Computed values

At the r2SCAN+rVV10 level, MgAl2Te3Se (space group P1) shows a mean Bader basin volume (Mg) of 7.5 Å³, a mean Bader basin volume (Al) of 7.9 Å³, a mean Bader basin volume (Te) of 49.4 Å³ and a mean Bader basin volume (Se) of 41.6 Å³. At the r2SCAN level, Ca1 Hf2 N3 (space group P6_3/mmc, #194) shows a mean Bader basin volume (Ca) of 11.8 Å³, a mean Bader basin volume (Hf) of 10.9 Å³ and a mean Bader basin volume (N) of 13.7 Å³. At the r2SCAN level, H7 Rb3 W1 (space group Fmm2, #42) shows a mean Bader basin volume (Rb) of 28.4 Å³, a mean Bader basin volume (W) of 16.8 Å³ and a mean Bader basin volume (H) of 11.5 Å³. At the r2SCAN level, Ag9 Pd4 Sc11 (space group Cmmm, #65) shows a mean Bader basin volume (Sc) of 11.8 Å³, a mean Bader basin volume (Pd) of 24.0 Å³ and a mean Bader basin volume (Ag) of 26.2 Å³. At the r2SCAN level, Au1 Pd6 Sn1 (space group C2/m, #12) shows a mean Bader basin volume (Pd) of 15.5 Å³, a mean Bader basin volume (Au) of 17.5 Å³ and a mean Bader basin volume (Sn) of 15.2 Å³. According to r2SCAN, Ca2Cu7Zn3 (space group P2/m) has a mean Bader basin volume (Ca) of 13.4 Å³, a mean Bader basin volume (Cu) of 15.6 Å³ and a mean Bader basin volume (Zn) of 16.2 Å³. According to r2SCAN+rVV10, As3 Ba6 N1 (space group R-3, #148) has a mean Bader basin volume (Ba) of 32.9 Å³, a mean Bader basin volume (As) of 53.1 Å³ and a mean Bader basin volume (N) of 22.9 Å³. According to r2SCAN, Ir3 Y1 Zn2 (space group P6/mmm, #191) has a mean Bader basin volume (Y) of 15.3 Å³, a mean Bader basin volume (Ir) of 20.8 Å³ and a mean Bader basin volume (Zn) of 11.5 Å³.